gaseous Fe(C17H29)(C17H23) (C17H29 has SMILES CC(C)(C)c1cc(C(C)(C)C)[c-](C(C)(C)C)c1, C17H23 has SMILES CC(C)(C)c1c[c-](C(C)(C)C)c2ccccc12), from the crystal with space group P21/c, 4 formula units per primitive cell
functional: r²SCAN on an unrelaxed geometry taken from a crystal
energy of the S = 1 state relative to the S = 0 state: 93 kJ/mol
energy of the S = 2 state relative to the S = 0 state: 188 kJ/mol